Computed values

Within DFT (LDA), a neutral P-on-Cu antisite in YCu4P2 [#136] (supercell size: 28 atoms) is found to have an average DOS within approximately ±0.4 eV of the Fermi level of 0.259 states/eV per atom.